First-principles data

hcp Ir (space group P63/mmc), at 20 GPa
functional: r2SCAN meta-GGA
remark: doubtful
mean magnitude of the group velocity on the Fermi surface: 5.790 10⁵ m/s

Hg2PCl (space group P3m1)
functional: PBE+D3(BJ)
remark: doubtful
mean magnitude of the group velocity on the Fermi surface: 3.757 10⁵ m/s

LiTl (space group Fd-3m), in the unit cell of LiCd
functional: DFT (PBEsol)
remark: doubtful
mean magnitude of the group velocity on the Fermi surface: 8.643 10⁵ m/s

InGaSe2 (space group P4/mmm)
functional: RPBE
remark: doubtful
mean magnitude of the group velocity on the Fermi surface: 7.546 10⁵ m/s

InGaNSb (space group P3m1), -3% biaxial strain in the (0001) plane, other dimensions held
functional: DFT (PBEsol)
remark: doubtful
mean magnitude of the group velocity on the Fermi surface: 4.699 10⁵ m/s
energy relative to the unstrained structure: 21.17 meV per atom

WC-type vanadium mononitride (space group P-6m2)
functional: PW91
mean magnitude of the group velocity on the Fermi surface: 2.485 10⁵ m/s

TlPb2 (space group P6/mmm)
functional: vdW-DF-cx
remark: doubtful
mean magnitude of the group velocity on the Fermi surface: 10.06 10⁵ m/s

HfMoN2 (space group P-3m1), biaxially strained by +1% in the (0001) plane
functional: DFT-LDA
mean magnitude of the group velocity on the Fermi surface: 3.852 10⁵ m/s
energy relative to the unstrained structure: 3.815 meV per atom
average in-plane normal stress (+ tensile, − compressive): 5.770 GPa

LiZn (space group Pm-3m)
functional: LAK
remark: doubtful
mean magnitude of the group velocity on the Fermi surface: 11.27 10⁵ m/s

MoNb (space group P4/mmm), in the unit cell of MoNi
functional: DFT (PBE)
mean magnitude of the group velocity on the Fermi surface: 4.778 10⁵ m/s
Drude plasma energy ħω_p averaged over directions: 10.42 eV
intraband plasma frequency ωp (E ∥ ab): 10.25 eV
c-axis Drude plasma frequency: 10.74 eV
ρ × λ (directional average): 3.262 10⁻¹⁶ Ω m²
resistivity–mean free path product in the basal plane: 3.360 10⁻¹⁶ Ω m²

zirconium mononitride (ZrN) (space group P6_3/mmc), uniaxial strain ∥ [11-20]: +0.75%
functional: AM05
remark: doubtful
mean magnitude of the group velocity on the Fermi surface: 4.786 10⁵ m/s

GeZrN2 (space group P-6m2)
functional: r2SCAN meta-GGA
mean magnitude of the group velocity on the Fermi surface: 2.679 10⁵ m/s

L12 NaPb3
functional: DFT (PBEsol)
remark: doubtful
mean magnitude of the group velocity on the Fermi surface: 5.996 10⁵ m/s

MnNiGa2 (space group Fm-3m)
functional: DFT (PBEsol)
mean magnitude of the group velocity on the Fermi surface: 3.662 10⁵ m/s

CdTiSb2 (space group P3m1), in the unit cell of CdZrSb2
functional: SCAN
mean magnitude of the group velocity on the Fermi surface: 2.330 10⁵ m/s

L12 Au3Ni (space group Pm-3m), under 2 GPa
functional: DFT (PBE)
mean magnitude of the group velocity on the Fermi surface: 4.498 10⁵ m/s